First-principles data

With G₀W₀@r2SCAN, we obtain for Pb₄TlSe₅ in I4/m, tetragonal (start: r²SCAN) a lifetime of holes at 2 eV by G0W0 of 3.7 fs, an inelastic mean free path of holes at 2 eV by G0W0 of 2.3 nm and an inelastic mean free path of electrons at 5 eV by G0W0 of 1.99 nm.